an isolated pair of neutral As and Y atoms, lowest electronic state found, relative to the separate atoms | scalar-relativistic r²SCAN (remark: not checked against measurements) | interaction energy at a separation of 0.3 Å: 8222.4 eV | interaction energy at a separation of 0.35 Å: 5556.2 eV | interaction energy at a separation of 0.4 Å: 3848.9 eV | interaction energy at a separation of 0.45 Å: 2752.9 eV | interaction energy at a separation of 0.5 Å: 2039.5 eV | interaction energy at a separation of 0.6 Å: 1110.6 eV